Ba2CdIn2O6 (C2/m)
functional: DFT-PBEsol
remark: doubtful
ε∞ (isotropic average): 5.159
directionally averaged long-wavelength refractive index: 2.271

Al3HfN3Zr5 (Cm)
functional: DFT-r2SCAN
formation enthalpy: -1.18 eV atom⁻¹